Computed values

| Formula | System | Functional | Remark | log k_b (base 10, backward reaction, s⁻¹) at 250 °C |
|---|---|---|---|---|
| bare W(110) | reaction Hf(MeCp)2Me(OMe) → C14H19HfO* + H* (by C-H scission; Hf(MeCp)2Me(OMe) = methoxo(methyl)bis(methylcyclopentadienyl)hafnium) at a full inhibitor layer of ethanol (bound by EtOH → C2H5O* + ½ H2; 6.7 per nm²), less one molecule per cell,, 1.48 nm² cell, gas at 10 Pa | transition-state theory on rev-vdW-DF2//r2SCAN+rVV10 | not checked against measurements; a product has no bond to the surface, and might desorb; the reference layer relaxed to a lower form; with estimated vibrations | 2.7 |